DFT results

monoclinic Li₂ThSe₃ in C2/m was studied in r2SCAN with spin-orbit coupling, where its spin splitting at the valence edge in r2SCAN equals 0.000 meV, its Rashba coefficient of the valence edge in r2SCAN equals 0.00 eV Å, its spin splitting at the conduction edge in r2SCAN equals 0.000 meV, its Rashba coefficient of the conduction edge in r2SCAN equals 0.00 eV Å and its valley splitting of the valence edge in r2SCAN equals 0.000 meV.
Within r2SCAN with spin-orbit coupling, SnTa2MoS6 in P6322 is found to have a spin splitting at the valence edge in r2SCAN of 0.000 meV, a Rashba coefficient of the valence edge in r2SCAN of 0.05 eV Å, a share of the valence edge's spins on one axis in r2SCAN of 49 %, an overall share of the valence edge's spins on one axis in r2SCAN of 49 % and a spin splitting at the conduction edge in r2SCAN of 27 meV.
trigonal RbBiF₄ in P3̄m1 was studied in r2SCAN with spin-orbit coupling, where its spin splitting at the valence edge in r2SCAN equals 0.000 meV, its Rashba coefficient of the valence edge in r2SCAN equals 0.00 eV Å, its spin splitting at the conduction edge in r2SCAN equals 0.000 meV, its Rashba coefficient of the conduction edge in r2SCAN equals 0.00 eV Å and its valley splitting of the valence edge in r2SCAN equals 0.000 meV.
Within r2SCAN with spin-orbit coupling, cubic Tl₃VO₄ in I4̄3m is found to have a spin splitting at the valence edge in r2SCAN of 0.000 meV, a split-off energy of the conduction edge in r2SCAN of 0.428 eV, a spin splitting at the conduction edge in r2SCAN of 0.000 meV, a Rashba coefficient of the conduction edge in r2SCAN of 0.00 eV Å and a valley splitting of the valence edge in r2SCAN of 0.000 meV.
cubic Tl₃NbTe₄ in I4̄3m was studied in r2SCAN with spin-orbit coupling, where its spin splitting at the valence edge in r2SCAN equals 0.000 meV, its spin splitting at the conduction edge in r2SCAN equals 130 meV, its Rashba coefficient of the conduction edge in r2SCAN equals 1.40 eV Å, its share of the conduction edge's spins on one axis in r2SCAN equals 100 % and its overall share of the conduction edge's spins on one axis in r2SCAN equals 33 %.
AgBi2AuS4 in C2/c was studied in r2SCAN with spin-orbit coupling, where its spin splitting at the valence edge in r2SCAN equals 0.000 meV, its Rashba coefficient of the valence edge in r2SCAN equals 0.00 eV Å, its spin splitting at the conduction edge in r2SCAN equals 0.000 meV, its Rashba coefficient of the conduction edge in r2SCAN equals 0.00 eV Å and its valley splitting of the valence edge in r2SCAN equals 0.000 meV.
Within r2SCAN with spin-orbit coupling, monoclinic Y₃BiS₆ in Pm is found to have a spin splitting at the valence edge in r2SCAN of 1 meV, a Rashba coefficient of the valence edge in r2SCAN of 0.03 eV Å, a spin splitting at the conduction edge in r2SCAN of 31 meV, a Rashba coefficient of the conduction edge in r2SCAN of 0.39 eV Å and a share of the conduction edge's spins on one axis in r2SCAN of 88 %.
Within r2SCAN with spin-orbit coupling, orthorhombic KCaBi in Pnma is found to have a spin splitting at the valence edge in r2SCAN of 0.000 meV, a Rashba coefficient of the valence edge in r2SCAN of 0.00 eV Å, a spin splitting at the conduction edge in r2SCAN of 0.000 meV, a Rashba coefficient of the conduction edge in r2SCAN of 0.00 eV Å and a valley splitting of the valence edge in r2SCAN of 0.000 meV.